V3B2 (P4/mbm), Ge substituting for V (12-fold site), 1 in 18; PBEsol; substitution energy: 1.0 eV
Y2Pd5Si2 (P4/mmm), Zn substituting for Si, 1 in 8; N12 (remark: doubtful: it includes the strain energy of another functional's geometry); substitution energy: 1.5 eV